| Compound | Case | Functional | Remark | Result |
|---|---|---|---|---|
| two-atom system of uncharged C and K in free space | head-on impact, CM-frame energies, lowest electronic state obtained | scalar-relativistic r2SCAN | not checked against measurements | distance of closest approach at 1 eV 1.704 angstrom; distance of closest approach at 3 eV 1.508 angstrom; distance of closest approach at 10 eV 1.210 angstrom; distance of closest approach at 30 eV 0.972 angstrom; distance of closest approach at 100 eV 0.740 angstrom; distance of closest approach at 300 eV 0.518 angstrom |
| an isolated pair of neutral Na and Rb atoms | lowest electronic state found, head-on collision, by centre-of-mass energy | scalar-relativistic CCSD(T) | not checked against measurements | distance of closest approach at 1000 eV 0.4728 angstrom; distance of closest approach at 3000 eV 0.3087 angstrom |
| an isolated pair of neutral N and Rh atoms | lowest electronic state found, head-on collision, by centre-of-mass energy | scalar-relativistic r2SCAN | not checked against measurements | distance of closest approach at 1000 eV 0.4267 angstrom; distance of closest approach at 3000 eV 0.2772 angstrom |
| two-atom system of uncharged N and Lu in free space | head-on impact, CM-frame energies, lowest electronic state obtained | scalar-relativistic MP2 | not checked against measurements; less sure, as one determinant describes the pair poorly | distance of closest approach at 1 eV 1.391 angstrom; distance of closest approach at 3 eV 1.339 angstrom; distance of closest approach at 10 eV 1.214 angstrom; distance of closest approach at 30 eV 1.047 angstrom |
| two-atom system of uncharged Rh and Os in free space | head-on impact, CM-frame energies, lowest electronic state obtained | scalar-relativistic LDA | not checked against measurements | distance of closest approach at 300 eV 0.952 angstrom; distance of closest approach at 1000 eV 0.727 angstrom; distance of closest approach at 3000 eV 0.535 angstrom |
| an isolated pair of neutral Ga and Pb atoms | lowest electronic state found, head-on collision, by centre-of-mass energy | scalar-relativistic LDA | not checked against measurements | distance of closest approach at 300 eV 0.925 angstrom; distance of closest approach at 1000 eV 0.684 angstrom; distance of closest approach at 3000 eV 0.503 angstrom |
| two-atom system of uncharged Al and S in free space | head-on impact, CM-frame energies, lowest electronic state obtained | scalar-relativistic r2SCAN | not checked against measurements | distance of closest approach at 1 eV 1.547 angstrom; distance of closest approach at 3 eV 1.492 angstrom; distance of closest approach at 10 eV 1.361 angstrom; distance of closest approach at 30 eV 1.154 angstrom; distance of closest approach at 100 eV 0.850 angstrom; distance of closest approach at 300 eV 0.612 angstrom |
| an isolated pair of neutral P and Ni atoms | lowest electronic state found, head-on collision, by centre-of-mass energy | scalar-relativistic MP2 | not checked against measurements; far from CCSD(T), as second order isn't enough | distance of closest approach at 10 eV 1.289 angstrom |
| an isolated pair of neutral C and Fe atoms | lowest electronic state found, head-on collision, by centre-of-mass energy | scalar-relativistic Hartree-Fock | not checked against measurements | distance of closest approach at 3 eV 1.390 angstrom; distance of closest approach at 10 eV 1.130 angstrom; distance of closest approach at 30 eV 0.907 angstrom; distance of closest approach at 100 eV 0.701 angstrom; distance of closest approach at 300 eV 0.522 angstrom; distance of closest approach at 1000 eV 0.3354 angstrom |
| two-atom system of uncharged He and Ni in free space | head-on impact, CM-frame energies, lowest electronic state obtained | scalar-relativistic CCSD(T) | not checked against measurements; less sure, as one determinant describes the pair poorly | distance of closest approach at 3 eV 1.175 angstrom |
| two-atom system of uncharged Al and V in free space | head-on impact, CM-frame energies, lowest electronic state obtained | scalar-relativistic Hartree-Fock | not checked against measurements | distance of closest approach at 1000 eV 0.4307 angstrom; distance of closest approach at 3000 eV 0.279 angstrom |
| two-atom system of uncharged He and Rh in free space | head-on impact, CM-frame energies, lowest electronic state obtained | scalar-relativistic ωB97M-V | not checked against measurements | distance of closest approach at 1 eV 1.450 angstrom; distance of closest approach at 3 eV 1.282 angstrom; distance of closest approach at 10 eV 1.067 angstrom; distance of closest approach at 30 eV 0.853 angstrom; distance of closest approach at 100 eV 0.622 angstrom; distance of closest approach at 300 eV 0.4404 angstrom |
| two-atom system of uncharged Nb and Tc in free space | head-on impact, CM-frame energies, lowest electronic state obtained | scalar-relativistic LDA | not checked against measurements | distance of closest approach at 1000 eV 0.669 angstrom; distance of closest approach at 3000 eV 0.4748 angstrom |
| two-atom system of uncharged Cl and Bi in free space | head-on impact, CM-frame energies, lowest electronic state obtained | scalar-relativistic LDA | not checked against measurements; lacks spin-orbit coupling, which matters here | distance of closest approach at 1 eV 1.851 angstrom; distance of closest approach at 3 eV 1.784 angstrom; distance of closest approach at 10 eV 1.635 angstrom; distance of closest approach at 30 eV 1.424 angstrom; distance of closest approach at 100 eV 1.136 angstrom |
| two-atom system of uncharged Cl and Ni in free space | head-on impact, CM-frame energies, lowest electronic state obtained | scalar-relativistic CCSD(T) | not checked against measurements | distance of closest approach at 1000 eV 0.4841 angstrom; distance of closest approach at 3000 eV 0.3245 angstrom |
| two-atom system of uncharged Cr and W in free space | head-on impact, CM-frame energies, lowest electronic state obtained | scalar-relativistic PBE0 | not checked against measurements | distance of closest approach at 300 eV 0.836 angstrom; distance of closest approach at 1000 eV 0.630 angstrom; distance of closest approach at 3000 eV 0.4542 angstrom |
| an isolated pair of neutral Ti and Nb atoms | lowest electronic state found, head-on collision, by centre-of-mass energy | scalar-relativistic ωB97M-V | not checked against measurements | distance of closest approach at 1000 eV 0.576 angstrom; distance of closest approach at 3000 eV 0.3964 angstrom |
| an isolated pair of neutral Mn and Pt atoms | lowest electronic state found, head-on collision, by centre-of-mass energy | scalar-relativistic LDA | not checked against measurements | distance of closest approach at 300 eV 0.856 angstrom; distance of closest approach at 1000 eV 0.645 angstrom; distance of closest approach at 3000 eV 0.4668 angstrom |
| two-atom system of uncharged Ne and Hg in free space | head-on impact, CM-frame energies, lowest electronic state obtained | scalar-relativistic r2SCAN | not checked against measurements | distance of closest approach at 1000 eV 0.534 angstrom; distance of closest approach at 3000 eV 0.364 angstrom |
| an isolated pair of neutral Ti and Y atoms | lowest electronic state found, head-on collision, by centre-of-mass energy | scalar-relativistic LDA | not checked against measurements | distance of closest approach at 1 eV 1.707 angstrom; distance of closest approach at 3 eV 1.636 angstrom; distance of closest approach at 10 eV 1.489 angstrom; distance of closest approach at 30 eV 1.292 angstrom; distance of closest approach at 100 eV 1.038 angstrom; distance of closest approach at 300 eV 0.806 angstrom |
| two-atom system of uncharged V and Cd in free space | head-on impact, CM-frame energies, lowest electronic state obtained | scalar-relativistic ωB97M-V | not checked against measurements | distance of closest approach at 1 eV 2.228 angstrom; distance of closest approach at 3 eV 1.998 angstrom; distance of closest approach at 10 eV 1.678 angstrom; distance of closest approach at 30 eV 1.388 angstrom; distance of closest approach at 100 eV 1.081 angstrom; distance of closest approach at 300 eV 0.828 angstrom |
| two-atom system of uncharged Ga and Tl in free space | head-on impact, CM-frame energies, lowest electronic state obtained | scalar-relativistic ωB97M-V | not checked against measurements; lacks spin-orbit coupling, which matters here | distance of closest approach at 1 eV 2.059 angstrom; distance of closest approach at 3 eV 1.910 angstrom; distance of closest approach at 10 eV 1.678 angstrom; distance of closest approach at 30 eV 1.433 angstrom; distance of closest approach at 100 eV 1.163 angstrom |
| an isolated pair of neutral C and Br atoms | lowest electronic state found, head-on collision, by centre-of-mass energy | scalar-relativistic ωB97M-V | not checked against measurements | distance of closest approach at 1 eV 1.379 angstrom; distance of closest approach at 3 eV 1.324 angstrom; distance of closest approach at 10 eV 1.204 angstrom; distance of closest approach at 30 eV 1.037 angstrom; distance of closest approach at 100 eV 0.808 angstrom; distance of closest approach at 300 eV 0.579 angstrom |
| two-atom system of uncharged Ba and Ir in free space | head-on impact, CM-frame energies, lowest electronic state obtained | scalar-relativistic CCSD(T) | not checked against measurements; less sure, as one determinant describes the pair poorly | distance of closest approach at 1000 eV 0.772 angstrom; distance of closest approach at 3000 eV 0.569 angstrom |
| two-atom system of uncharged N and Y in free space | head-on impact, CM-frame energies, lowest electronic state obtained | scalar-relativistic LDA | not checked against measurements | distance of closest approach at 1000 eV 0.4127 angstrom; distance of closest approach at 3000 eV 0.2656 angstrom |
| two-atom system of uncharged F and Nb in free space | head-on impact, CM-frame energies, lowest electronic state obtained | scalar-relativistic r2SCAN | not checked against measurements | distance of closest approach at 1000 eV 0.452 angstrom; distance of closest approach at 3000 eV 0.2956 angstrom |
| an isolated pair of neutral Xe and Au atoms | lowest electronic state found, head-on collision, by centre-of-mass energy | scalar-relativistic CCSD(T) | not checked against measurements | distance of closest approach at 3000 eV 0.573 angstrom |
| an isolated pair of neutral Mn and Te atoms | lowest electronic state found, head-on collision, by centre-of-mass energy | scalar-relativistic ωB97M-V | not checked against measurements | distance of closest approach at 1000 eV 0.617 angstrom; distance of closest approach at 3000 eV 0.4402 angstrom |
| two-atom system of uncharged Zr and Sn in free space | head-on impact, CM-frame energies, lowest electronic state obtained | scalar-relativistic PBE0 | not checked against measurements | distance of closest approach at 1000 eV 0.698 angstrom; distance of closest approach at 3000 eV 0.4935 angstrom |
| an isolated pair of neutral Sr and Cs atoms | lowest electronic state found, head-on collision, by centre-of-mass energy | scalar-relativistic ωB97M-V | not checked against measurements | distance of closest approach at 1000 eV 0.705 angstrom; distance of closest approach at 3000 eV 0.498 angstrom |
| two-atom system of uncharged K and Lu in free space | head-on impact, CM-frame energies, lowest electronic state obtained | scalar-relativistic ωB97M-V | not checked against measurements | distance of closest approach at 1 eV 2.578 angstrom; distance of closest approach at 3 eV 2.158 angstrom; distance of closest approach at 10 eV 1.756 angstrom; distance of closest approach at 30 eV 1.418 angstrom; distance of closest approach at 100 eV 1.087 angstrom; distance of closest approach at 300 eV 0.833 angstrom |
| two-atom system of uncharged Xe and W in free space | head-on impact, CM-frame energies, lowest electronic state obtained | scalar-relativistic MP2 | not checked against measurements | distance of closest approach at 300 eV 1.015 angstrom; distance of closest approach at 1000 eV 0.755 angstrom |